[r2SCAN] amorphous InGaZnO4, O atom (bonded to 2 In, 1 Ga and 1 Zn; 2.83 Å from the defect) at interstitial H (charge -1; as H on metal; nearest metals Zn at 1.7 Å, Zn at 1.7 Å, In at 2.6 Å, Ga at 3.3 Å and Zn at 3.3 Å) (remark: such values missed their lab check; a learned potential made the glass; usually not the lowest form at this charge): quadrupole coupling C_Q of ¹⁷O = -2.42 MHz, field-gradient asymmetry η = 0.09